r2SCAN run on AgCuSr2P2 (P-6m2) finished: mean Bader charge (Sr) = 1.44 e, mean Bader charge (Cu) = -0.04 e, mean Bader charge (Ag) = -0.24 e, mean Bader charge (P) = -1.30 e
r2SCAN run on beta-CaB4O7 finished: mean Bader charge (Ca) = 1.69 e, mean Bader charge (B) = 2.44 e, mean Bader charge (O) = -1.63 e
r²SCAN+U run on ZnNi3P4O14 (P21/c) finished: mean Bader charge (Zn) = 1.48 e, mean Bader charge (Ni) = 1.43 e, mean Bader charge (P) = 3.88 e, mean Bader charge (O) = -1.52 e
r²SCAN+rVV10 run on RbSe2Br6 (C2/c) finished: mean Bader charge (Rb) = 0.87 e, mean Bader charge (Se) = 0.55 e, mean Bader charge (Br) = -0.33 e
r2SCAN run on Sr5P3O13H (P63) finished: mean Bader charge (Sr) = 1.68 e, mean Bader charge (H) = 0.52 e, mean Bader charge (P) = 3.86 e, mean Bader charge (O) = -1.58 e
r2SCAN run on V (Fd-3m) finished: mean Bader charge (V) = 0.00 e
r2SCAN run on PdCu12Au3 (P4/mmm) finished: mean Bader charge (Pd) = -0.40 e, mean Bader charge (Cu) = 0.18 e, mean Bader charge (Au) = -0.58 e
r²SCAN+U run on Mn2Zn3Si4O14 (C2/c) finished: mean Bader charge (Zn) = 1.39 e, mean Bader charge (Mn) = 1.86 e, mean Bader charge (Si) = 3.33 e, mean Bader charge (O) = -1.51 e
r2SCAN run on SnPt12Mg3 (P4/mmm) finished: mean Bader charge (Mg) = 1.66 e, mean Bader charge (Pt) = -0.52 e, mean Bader charge (Sn) = 1.24 e
r²SCAN+U run on Sr3Cr2NbO9 (P-3m1) finished: mean Bader charge (Sr) = 1.63 e, mean Bader charge (Cr) = 2.00 e, mean Bader charge (Nb) = 2.81 e, mean Bader charge (O) = -1.30 e
r2SCAN run on PtIrCr2 (Pmm2) finished: mean Bader charge (Cr) = 0.97 e, mean Bader charge (Ir) = -0.96 e, mean Bader charge (Pt) = -0.97 e
r2SCAN run on Ir4Rh4Fe (I4/mmm) finished: mean Bader charge (Fe) = 0.81 e, mean Bader charge (Rh) = 0.00 e, mean Bader charge (Ir) = -0.20 e